Compound	Symmetry	System	Functional	Remark	Calculated bandgap [eV]
(010)-oriented CuAlSTe surface	Cc, #9	11.9 Å film	HSE03	-	1.9
Si3GeS4	C2	-	HSE06+D3	-	1.0
Y2ScGa6	P6/mmm, #191	-	HSE	-	0.0
(10-10)-oriented BaIr surface	P6_3/mmc, #194	11.3 Å film	HSE	-	0.0
Sr2PdAuIn4	Amm2	(010) surface, 9.1 Å film	HSE	-	0.0
Cd4MgHgZn2Te8	Imm2, #44	-	HSE	-	1.5
Pt2Ag5	-	(100) film, about 9 Å thick ({310} on the underlying cubic axes)	v2-sregTM	-	0.0
CoNi5	Cmmm, #65	-	HSEsol	-	0.0
SrPtZn	Pnma, #62	-	AM05	-	0.0
Fe2Sn13	P-1, #2	-	N12	-	0.0
(110)-oriented Y3Co2Ni surface	P4/mmm, #123	7.0 Å film	GGA-PBEsol	-	0.0
TiNi8	I4/mmm	(100) surface, 14.9 Å film	r²SCAN	-	0.0
LiHfRhPb	F-43m	-	ωB97X	-	5.4
TaNb2Se6H3	Cm, #8	-	evGW0@PBEsol	-	2.2
(010)-oriented Ba2SiO4 surface	P2_1/m, #11	11.4 Å film	HSE	-	4.8
(10-10)-oriented Mn2Ga2Sn surface	P-3m1, #164	11.3 Å film	DFT-LDA	-	0.0
ordered Hg0.5Zn0.5Se	Cm, #8	-	HISS	-	1.2
Cu2ZnIn2Se5	Cm, #8	-	HSE	-	0.7
Tm	-	(001)-cut slab, about 8 Å thick, with Zr for the outermost Tm	HSE03	-	0.0
SrV3O8	C2/m, #12	-	HISS	doubtful	2.9
ordered Zr0.6Ti0.4S2	C2/m, #12	nanosheet, 2 layers	r2SCAN+D3(BJ)	doubtful	0.8
Sr4Ga2SiGeN2	Pm	-	HSEsol	-	0.5
HfZr3Mo2Si4	Amm2	-	r²SCAN	-	0.0
PbSn2ZnS4	P1	-	BEEF-vdW	-	0.9
(100)-oriented AlB2P2As surface	C2, #5	15.4 Å film	HSE12s+SOC	-	1.1
ordered GaTe0.25S0.75	Cm, #8	nanosheet, 1 layer	TASK	-	2.5
(110)-oriented ordered W0.625Mo0.375 surface	P4/mmm, #123	4.4 Å film	WC	-	0.0
MgHg2S3	Imm2	(010) surface, 6.1 Å film	HISS	-	2.9
Ta8Co	I4/mmm, #139	-	N12	-	0.0
Mn2Co5RhAl8	I4/mmm, #139	-	GGA-PBEsol	-	0.0
Sr3Al2Ge2	Immm	(010) surface, 7.2 Å film	HSE	-	0.0
(11-20)-oriented Ti2Ru3Sb2 surface	R3m, #160	4.4 Å film	HSE	-	0.6